Computed values

When Mn substituting for Ti (next to 6 Ge) in Ti3SiGe2 (P63/mmc) (1 in 18) is calculated with DFT-PBEsol, the substitution energy is 1.84 eV.
We ran DFT-PBEsol on the point defect Sn_Mg (4-fold site) in orthorhombic Ba₂Mg₃In₄Al (C222) (1 in 9) (remark: doubtful) and found that its substitution energy is -0.29 eV.
When Zn substituting for In in a sheet of InGeS3 (1 in 8) is calculated with r2SCAN+D3(BJ)-ATM, the substitution energy is 1.54 eV.
When Na substituting for Mo in 2H-MoS2 (P63/mmc) (1 in 18) is calculated with vdW-DF2 (remark: doubtful: it includes the strain energy of another functional's geometry), the substitution energy is 3.89 eV.
We ran MS-PBEl on the point defect Bi_Sn in cubic Zr₆AuSn (Pm3̄) (1 in 4) (remark: doubtful: it includes the strain energy of another functional's geometry) and found that its substitution energy is 0.61 eV.
We ran DFT-r2SCAN on Cd substituting for Sb in AmSb (R-3m) (1 in 14) (remark: doubtful: it includes the strain energy of another functional's geometry) and found that its substitution energy is 1.92 eV.
When the point defect Na_Zr in tetragonal ZrTa₃Nb₄ (P4/mmm) (1 in 4) is calculated with DFT-HSE06 (remark: doubtful: it includes the strain energy of another functional's geometry), the substitution energy is 2.64 eV.
We ran DFT-HSE06 on Ta substituting for Nb (site 3 of 7) in Ti3Nb13 (Amm2) (1 in 26) (remark: doubtful: the cells may differ in a second way, such as a distortion that only some of them made, so their differences needn't come from the stated change) and found that its substitution energy is -0.10 eV.
When the point defect Li_Au in rhombohedral La₆Ir₂CoAu (R3) (1 in 4) is calculated with PET-MAD-S 1.6 (machine-learned potential), the substitution energy is 1.64 eV.
When the point defect Sc_Zr in orthorhombic Zr₂Zn₃Al₃ (Pmmm) (1 in 8) is calculated with r2SCAN+SOC (remark: doubtful: it includes the strain energy of another functional's geometry), the substitution energy is 0.23 eV.
We ran DFT-r2SCAN on the point defect P_Te (site 2 of 7) in trigonal HfPd₃Te₇Se (P3m1) (1 in 21) (remark: doubtful: it includes the strain energy of another functional's geometry) and found that its substitution energy is 0.78 eV.
We ran MACE-MPA-0 (machine-learned potential) on the point defect Br_Sn in gray tin (Sn) (1 in 32) (remark: doubtful) and found that its substitution energy is 0.12 eV.
We ran DFT-HSE06 on the point defect Pt_Au in orthorhombic Li₂AuSn₂ (Fddd) (1 in 6) and found that its substitution energy is -0.67 eV.
When Mo substituting for Pt in L12 FePt3 (Pm-3m) (1 in 24) is calculated with DFT-r2SCAN (remark: not the ground state; doubtful), the substitution energy is 0.01 eV.
When the point defect Cr_Fe in CuAl2-type FeGe₂ (1 in 8) is calculated with DFT-HSE06 (remark: doubtful), the substitution energy is 0.34 eV.
When the point defect Pb_Sn in fluorite-type PtSn₂ (1 in 16) is calculated with OFR2 (remark: doubtful: it includes the strain energy of another functional's geometry), the substitution energy is 0.36 eV.
We ran DFT-PBEsol on the point defect Al_In in orthorhombic Ba₅InSi₂ (Fmmm) (1 in 4) and found that its substitution energy is 0.84 eV.
We ran DFT-r2SCAN on the point defect Ag_Cu in tetragonal Ba₂CuO₄ (I4/mmm) (1 in 5) and found that its substitution energy is 1.11 eV.
When Ga substituting for Pt in PtSSe (P-3m1) (1 in 8) is calculated with r2SCAN+D3(BJ), the substitution energy is -0.20 eV.
We ran MACE-MPA-0 (machine-learned potential) on the point defect Fe_Pd in rhombohedral Pd₃Se₈ (R3̄) (1 in 9) and found that its substitution energy is 0.31 eV.
We ran r2SCAN+SOC on the point defect W_Hf (site 3 of 3) in trigonal Hf₃Ti₃C₂N₄ (P3m1) (1 in 12) and found that its substitution energy is 2.79 eV.
We ran DFT-PBEsol on the point defect Ni_Al in A15 Nb₃Al (Pm3̄n) (1 in 8) and found that its substitution energy is 0.46 eV.
We ran DFT-r2SCAN on the point defect Co_Fe in tetragonal YFeIrSi₂ (I4̄m2) (1 in 5) and found that its substitution energy is -0.65 eV.
We ran PET-OMat-S (machine-learned potential) on the point defect Ga_Ti in trigonal ZrTiSe₃Te (P3m1) (1 in 4) (remark: doubtful: it includes the strain energy of another functional's geometry) and found that its substitution energy is 2.19 eV.
When the point defect Pt_Pd (next to 4 Pd and 8 V) in tetragonal V₂Pd₃ (I4/mmm) (1 in 15) is calculated with SCAN+rVV10 (remark: doubtful: it includes the strain energy of another functional's geometry), the substitution energy is -1.18 eV.
We ran DFT-PBEsol on the point defect Pb_Si in SrSi2-type BaSi₂ (1 in 32) and found that its substitution energy is 0.64 eV.
When the point defect Mo_Ru in B2 RuAl (1 in 16) is calculated with r2SCAN+rVV10, the substitution energy is 1.20 eV.
When the point defect Hf_Ba in K2NiF4-type Ba₂ZrO₄ (1 in 10) is calculated with optB88-vdW (remark: doubtful: it includes the strain energy of another functional's geometry), the substitution energy is 3.10 eV.
When the point defect Sb_Ta in orthorhombic LaTaO₄ (Cmc2₁) (1 in 4) is calculated with PET-OMat-S (machine-learned potential), the substitution energy is 5.35 eV.
When the point defect Zr_Bi in a sheet of Bi₂Sb₂S₃Te₃ (1 in 4) is calculated with r2SCAN+rVV10 (remark: doubtful: it includes the strain energy of another functional's geometry), the substitution energy is -2.66 eV.
We ran DFT-PBEsol on the point defect In_Ag (next to 2 Ag and 11 Co) in monoclinic Co₅NiAg₂ (Cm) (1 in 6) and found that its substitution energy is -0.61 eV.
We ran r2SCAN+SOC on the point defect Na_Ti (6-fold site) in ε-TiO (1 in 18) and found that its substitution energy is 1.81 eV.